First-principles data

Crystal	Symmetry	System	Theory	Remark	Static relative permittivity	measured
TiSi2O6	C2, No. 5	+1% biaxial strain in the (100) plane	DFT-PBEsol	-	6	-
ScAlO3	C2/m, No. 12	-1.6% biaxial strain in the (001) plane	DFT-PBEsol	-	12	-
ilmenite-type LiNbO3	R-3	-	DFT-PBEsol	-	22	LiNbO3 (R3c): static permittivity = 28 (single crystal, along polar axis)
B4As3Sb	Cm, No. 8	-1% biaxial strain in the (001) plane	DFT-PBEsol	doubtful	11	-
CdHfO3	R3c	-	DFT-PBEsol	-	25	-
GeHfO4	F-43m, No. 216	-	DFT-PBEsol	-	4	-